Si dangling bond (backed by two O and one Si) with added H near the interface of SiO2 on Si(001) (model 2), 0.9 angstroms inside the SiO2 (amorphous) from interface 1 | r2SCAN (remark: one site in one model; shallow levels aren't counted; a lower structure may be missing) | charge state stable for all Fermi levels in the Si band gap 0.00 e
N dangling bond (back-bonded to two Si atoms) with added H near the Si3N4/Si(001) interface, 3.4 angstroms inside the Si3N4 (amorphous) from interface 1 | HSE06 (remark: one site in one model; shallow levels aren't counted; a lower structure may be missing) | charge state stable for all Fermi levels in the Si band gap 0.00 e
interstitial H near the Si(001)/HfO2 interface, 6.9 Å into the amorphous HfO2 from interface 2, the lower (001) face of Si against HfO2, bonded to 1 O at charge +1, bonded to 2 Hf at charge -1 | HISS (remark: one site in one model; shallow levels aren't counted) | charge state stable for all Fermi levels in the Si band gap 1 e
N dangling bond (backed by two Si) with O in place of the N near the interface of Si4O5N2 on Si(001), 4.5 angstroms inside the Si4O5N2 (amorphous) from interface 2 | r2SCAN (remark: one site in one model; shallow levels aren't counted) | charge state stable for all Fermi levels in the Si band gap 0.00 e
dangling bond on a Si atom back-bonded to three Si atoms, with H added, near the interface between Al2O3 and Si(001), d = 0.9 Å into Si, interface 1: upper Si(001)/Al2O3 | HSE06 (remark: one site in one model; shallow levels aren't counted; a lower structure may be missing) | charge state stable for all Fermi levels in the Si band gap 0.00 e
a Si dangling bond (backed by two Si and one O) with added F near the interface of La-doped HfO2/SiO2 on Si(001), 0.5 Å into the Si from interface 1, the upper (001) face of Si against SiO2 | HISS (remark: one site in one model; shallow levels aren't counted; a lower structure may be missing) | charge state stable for all Fermi levels in the Si band gap 0.00 e
dangling bond on a silicon atom with two nitrogen and one oxygen nearest neighbors, in the vicinity of the Si2N2O/Si(001) interface, 3.4 angstroms inside the Si2N2O (amorphous) from interface 2 | HSE06 (remark: one site in one model; shallow levels aren't counted) | charge state stable for all Fermi levels in the Si band gap 1 e